DFT results

* CsAl2I7 (Fdd2, orthorhombic): DFT-PBE net magnetization 0.0 Bohr magnetons per atom
* TlVMo3S8 (P63/mmc, hexagonal): hybrid DFT (HSE06) calculated energy gap 1.5 eV